Computed values

Compound; Space group; Theory; max. long-lived d moment (PM state) [μB]; Maximum instantaneous local moment of a d shell [μB]
MnRh2Ga4; P4/mmm; PBEsol+DMFT; 2.288; 2.840